Within DFT-PBEsol, tetragonal CaFeNP (No. 129) is found to have an a-axis lattice constant of 3.633 Å, a length of lattice vector c of 7.963 Å, a ρ of 4.453 g/cm3, a mean nearest-neighbour distance of 1.952 Å and a minimum interatomic distance of 1.648 Å.

Within DFT-PBEsol, monoclinic Mg6SSe5 (No. 12) is found to have a bulk modulus B of 67 GPa.

Within PET-MAD-S 1.6 (machine-learned potential), Sb substituting for Po in cubic CuO6PoRa2 (No. 225) (1 in 4) is found to have a substitution energy of -2.5 eV.

Within DFT-r2SCAN, rhombohedral CoPt2Rh (11-20) (No. 166) (8.1 Å film) is found to have a mean density of states in a window of roughly ±0.2 eV centred on EF of 1.068 states/eV per atom, a spin polarisation of the electronic states near the Fermi level of -44.29 % and a maximum spin magnetic moment on a single atom of 2.272 μB.

A neutral H interstitial defect in hexagonal AlC2V3 (No. 194) (48-atom cell, from the pure elements) was studied in MACE-MPA-0 (machine-learned potential), where its defect formation energy equals 0.1 eV.

Within rev-vdW-DF2, monoclinic BrCl3O2Os2 (No. 5) is found to have a formation energy of -0.8 eV per atom.

Within DFT-HSE06, tetragonal Al3NiRhRu (No. 99) is found to have a mean density of states in a window of roughly ±0.4 eV centred on EF of 0.188 states/eV per atom.

Within HISS, monoclinic Ni6Pd3Pt (No. 6) is found to have a calculated energy band gap of 0.0 eV.

Sc substituting for Ni in Ni2B (I4/mcm) (1 in 16) was studied in optB88-vdW (remark: doubtful: it includes the strain energy of another functional's geometry), where its substitution energy equals -0.5 eV.

Within DFT-r2SCAN, a neutral Li interstitial defect in hexagonal Ge5Sn (No. 186) (48-atom cell, Ge-rich) is found to have a defect formation energy of -0.1 eV.

Within BEEF-vdW, Y6GaSn2 (P-62m) (remark: doubtful: it includes the strain energy of another functional's geometry) is found to have a formation energy of -0.5 eV per atom.

Within DFT-r2SCAN, Sr substituting for K in cubic potassium iron trifluoride (No. 221) (1 in 8) is found to have an a-axis lattice constant of 4.116 Å and an average bond length at the dopant site (12 nearest neighbors) of 2.775 Å.

Within r2SCAN+SOC, orthorhombic In2IrLa (010) (No. 63) (15.3 Å film) is found to have an electron work function of 3.1 eV.

trigonal Fe2Ni7 (0001) (No. 162) (6.0 Å film) was studied in DFT-r2SCAN, where its surface energy equals 2.0 J/m2.

tetragonal ordered AlP0.4Sb0.6 (100) (No. 119) (4.2 Å film) was studied in DFT-HSE06, where its IP equals 5.4 eV.

cubic AlCoMnPt (110) (No. 216) (8.4 Å film) was studied in DFT (LDA), where its mean density of states in a window of roughly ±0.2 eV centred on EF equals 0.668 states/eV per atom and its maximum spin magnetic moment on a single atom equals 3.820 μB.

The (111) surface of ZrCd3 (Pm-3m) (12.5 Å film) was studied in TM, where its mean density of states in a window of roughly ±0.2 eV centred on EF equals 0.909 states/eV per atom.

tetragonal Lu2NbO8V (No. 119) was studied in DFT (LDA), where its volume per atom equals 13 Å³/atom.

Within DFT-HSE06, Si substituting for P (site 1 of 8) in rhombohedral ordered In0.375Al0.625P (No. 160) (1 in 24) (remark: doubtful: it includes the strain energy of another functional's geometry) is found to have a substitution energy of 2.4 eV.

Neutral Pd on the La site (next to 8 Cu and 4 Pd) in orthorhombic Cu3La2Pd (No. 69) (36-atom cell, from the pure elements) was studied in r2SCAN+SOC (remark: doubtful: it includes the strain energy of another functional's geometry), where its defect formation energy equals 2.2 eV.

Within DFT-r2SCAN, orthorhombic AsMgPd2 (100) (No. 63) (8.3 Å film) is found to have a mean nearest-neighbour distance of 2.540 Å, a slab thickness d between the centres of the outermost atoms of 7.416 Å and a minimum interatomic distance of 2.438 Å.

H substituting for O (site 1 of 2) in Mg2SiO4 (P-3m1) (1 in 24) was studied in MGGAC, where its total magnetic moment per cell equals 1.011 μB and its maximum spin magnetic moment on a single atom equals 0.305 μB.

Within DFT-r2SCAN, Se substituting for Ge in antifluorite dimagnesium germanide (1 in 16) is found to have an a-axis lattice constant of 6.373 Å, an average bond length at the dopant site (8 nearest neighbors) of 2.904 Å and a ΔV/V (per-atom volumes) of 0.291 %.

Within DFT (LDA), trigonal Al3As2InN2 (11-20) (No. 156) (5.5 Å film) (remark: doubtful: it includes the strain energy of another functional's geometry) is found to have a surface energy of 0.8 J/m2.

monoclinic H2O3V (No. 15) was studied in DFT-PBEsol, where its calculated widest gap in the density of states around EF equals 1.960 eV and its calculated E_LUMO − E_HOMO equals 0.189 eV.

triclinic Cu4S2SeTe (No. 1) was studied in DFT-HSE06 (remark: doubtful: it includes the strain energy of another functional's geometry), where its E_mix (ref. Cu2TeS and Cu2SeS, both Cmc21) equals 2.923 meV/atom.

Within DFT-r2SCAN, Co substituting for Sn in alpha-stannous oxide (1 in 16) (remark: doubtful: it includes the strain energy of another functional's geometry) is found to have a substitution energy of 1.2 eV.

Within EV93, Co substituting for Ni (site 3 of 3) in Pt2PdNi3 (C2) (1 in 18) is found to have a mean density of states in a window of roughly ±0.4 eV centred on EF of 1.304 states/eV per atom, a spin polarisation of the electronic states near the Fermi level of -57.13 %, a total magnetic moment per cell of 20.84 μB and a maximum spin magnetic moment on a single atom of 1.929 μB.

Within vdW-DF2, tetragonal CrPt4 (No. 87) is found to have a magnetization M of 0.5 μB per atom.

rhombohedral Fe3Ir (0001) (No. 166) (5.1 Å film) was studied in DFT (LDA), where its calculated energy band gap equals 0.0 eV.

Within WC, tetragonal Fe5GeSi2 (No. 139) is found to have a mean density of states in a window of roughly ±0.4 eV centred on EF of 0.660 states/eV per atom, a spin polarisation of the electronic states near the Fermi level of 28.27 % and a maximum spin magnetic moment on a single atom of 2.413 μB.

Within PET-OMAD-S (machine-learned potential), tetragonal Al4Ge2La2Rh (100) (No. 139) (8.5 Å film) is found to have a surface energy of 1.1 J/m2.